Crystal  Space group  Case  measured  Functional  Formation enthalpy [eV per atom]
K₂CuPdF₆  No. 139  -  -  r2SCAN  -2.25
Na3BaNbO5  C2/m  -  -  r2SCAN+rVV10  -2.55
MoN  No. 109  -  MoN (phase not stated): formation enthalpy -70 kJ/mol  r2SCAN  -0.44
PbThF₆  No. 51  -  -  r2SCAN+rVV10  -3.78
Ba₃ZnTa₂O₉  No. 194  -  -  r2SCANh  -3.09
Li₄RuH₆  No. 229  -  -  r2SCAN+rVV10  -0.47
YB2C  Pbam  -  -  r2SCAN  -0.61
LuCo5  F-43m  -  -  r2SCAN  -0.04
LiOs  No. 187  -  -  r2SCAN  0.17
Bi₂ZnO₆  No. 162  -  -  r2SCAN+rVV10  -1.01
Ba₃Fe₄MoO₁₂  No. 5  -  -  r2SCAN+U  -2.29
LaGdPt  No. 62  -  -  r2SCAN  -0.91
RbNaTl₂Te₄  No. 97  -  -  r2SCAN+rVV10  -0.58
CuGaGeTe₄  No. 82  -  -  r2SCAN+rVV10  -0.21
HgMoTe  No. 194  nonmagnetic calculation  -  r2SCAN+rVV10  -0.12
Sc₂CI₂  No. 72  -  -  r2SCAN+rVV10  -0.96
Rb₂KFeF₅  No. 69  -  -  r2SCAN+U  -2.83
WS₂  No. 28  -  WS2 (P63/mmc): formation enthalpy -259.41 kJ/mol (298 K)  PBE  -0.68
Er2Rh3Zn  P-3m1  -  -  PBEsol  -0.73
YCoC₂H  No. 38  -  -  r2SCAN  -0.37
KF  F-43m  -  KF (rock-salt, Fm-3m): formation enthalpy -134.46 kcal/mol  PBE  -2.63
Na₂TcCl₆  No. 148  -  -  r2SCAN+rVV10  -1.56
CsRbZrF₆  No. 146  -  -  r2SCAN  -3.65
LiMn₆Ga₄Sn₂  No. 38  -  -  r2SCAN  -0.16